Calculations on trigonal Cs6OSe2 (P-3m1) with PBEsol yield a volume of 37 Å³/atom.